DFT results

- SiGe:Ga (F-43m, N_Ga = 8.7×10²⁰ cm⁻³, 3.7% of Si sites), ordered alloy, periodic array of neutral dopants, at the undoped r2SCAN lattice, no spin-orbit coupling: LAK on r2SCAN geometries (remark: the same calculation in HSE06 missed its lab check) computed change in the band gap (undoped host with as many holes in jellium) 0.018 eV, optical effective mass (undoped host with as many holes in jellium) 0.343 m_e, unscreened plasma energy (undoped host with as many holes in jellium) 1.87 eV
- CHCHCHCHCH(ads) → CHCHCHCH(ads) + CH(ads) on mixed-terminated (N/Ti) TiN(100): optB88-vdW//rev-vdW-DF2 (remark: not checked against measurements) reaction energy (each species adsorbed separately) 1.14 eV
- rhombohedral LiNbO3 (space group No. 161), point defect Mo_Nb: DD-RSH-CAM highest stable charge 1 e, lowest stable charge -2 e
- clean copper (111) surface, ordered monolayer of the phosphonic acid C4H11O3P (R-PO(OH)2 → RPO3H* + ½ H2, R = butyl), 4.55 molecules per nm², 1 per cell: r2SCAN+rVV10 on rev-vdW-DF2 geometries (remark: not checked against measurements) reaction energy per molecule (from the uncoated surface and the gas, negative if favourable) -1.90 eV, work function of the uncoated surface 4.94 eV
- Σ3 (22-1)/(001)[1-10] asymmetric tilt grain boundary in fcc Ir: r2SCAN + Landauer transport (remark: this method missed its lab check) specific resistance 0.485 fΩ m², mean electron reflection probability (incident from the (22-1) grain) 48.2 %, mean electron reflection probability (incident from the (001) grain) 50.1 %, Landauer conductance per area 1.013 ×10¹⁵ S/m²
- the aqueous cleavage of the Si-O bond of Si(OH)3-OHf(OH)3 (a cluster model of a silicate of Hf) by HF2⁻, 3 further explicit waters, etchant at 1 mol/L, associative path: ωB97M-V/SMD//B3LYP-D4 (remark: this method missed its lab check; the change with temperature is unreliable; the metal has fewer neighbors than in many solids, so may react far more easily than its film; the metal may hold too few waters; forms with a further bridge, which can be much lower, were left out) Gibbs energy barrier at 80 °C (largest rise from the reactants or any minimum reached first) 51.1 kJ/mol, log10 of the Eyring rate per bond in s⁻¹ (80 °C, 1 mol/L of etchant) 5.3
- N on O's site near the interface of amorphous SiO2 on amorphous InGaZnO4 (model 2), 6.4 Å into the amorphous InGaZnO4 from interface 1: TASK (remark: one site in one model; a metastable level in HSE06; the glass itself may hold the carrier; a nearby site is lower; a lower state of another sort isn't counted; includes a wider rearrangement of the stack; the same calculation in HSE06 missed its lab check) transition level above valence band of amorphous InGaZnO4 (+2/+1) 0.69 eV, transition level above valence band of amorphous InGaZnO4 (+1/0) 0.25 eV
- AlF3 in the amorphous phase, reaction Al* + 3 F* + 2 Zn(C2H5)2(g) → Al vacancy + AlF(C2H5)2(g) + 2 ZnF(C2H5)(g) at a top Al atom (originally bonded to 5 F), 1.39 nm² cell: HSE06-D3(BJ)//r2SCAN+rVV10 (remark: r2SCAN+rVV10 missed its lab check on which materials etch; one site of one small amorphous model) overall reaction energy per atom removed 5.24 eV
- AlN, v_Al–O_N pair, charge -2, Cs symmetry: DFT-r2SCAN mean distance from O to 3 Al neighbours (for the defect's O) 1.821 Å, net spin moment 0 μB
- pristine Pt(111), HfCl4 adsorbed, 1.07 nm² cell: transition-state theory on rev-vdW-DF2//r2SCAN+rVV10 (remark: this method missed its lab check on desorption; its electronic state is in doubt) Arrhenius activation energy of molecular desorption (250 °C) 1.39 eV, log10 of the rate constant of molecular desorption in s⁻¹ (150 °C) 0.6, log10 of the rate constant of molecular desorption in s⁻¹ (250 °C) 3.7, log10 of the rate constant of molecular desorption in s⁻¹ (350 °C) 5.9, log10 of the rate constant of molecular desorption in s⁻¹ (450 °C) 7.4
- free-standing (001) slab of monoclinic (P21/c) Hf0.5Zr0.5O2 with 6 cation layers, Hf and Zr in alternate planes, in-plane lattice relaxed, with areas as cut, bare: LDA on r2SCAN+rVV10 geometries (remark: not checked against measurements) energy of the crystal that it was cut from relative to the bulk monoclinic (P21/c) phase 0.3 meV per cation
- prereaction complex for MoOF4(g) + Si(OH)(OSiH3)3(g) → MoO(OH)F3(g) + SiF(OSiH3)3(g), singlet; second reactant: a molecular model of a lone silanol; surface modeled: silica: r2SCAN-D4//ωB97X-D3(BJ) (remark: not checked against measurements) enthalpy at 298 K relative to the separated reactants -72.7 kJ/mol